Computed values

According to r2SCAN+rVV10, Sr$_{2}$Au$_{3}$ in R$\bar{3}$m, No. 166 has a volume of 29.0 Å³/atom.
According to HSE06, Li$_{2}$FeCrO$_{4}$ in C2/m, No. 12 has a volume of 8.9 Å³/atom.